Calculated properties

| Formula | System | Functional | Shortest distance from the molecule's Mo to the surface's C [Å] | Shortest distance from the molecule's F to the surface's Ti [Å] | Elongation of the molecule's most stretched Mo-F bond on adsorption [%] | Net Bader charge of the adsorbed molecule [e] |
|---|---|---|---|---|---|---|
| bare TiC(100) | MoF6 adsorbed, 1.21 nm² cell | r2SCAN+rVV10 | 2.01 | 2.01 | 12 | -1.15 |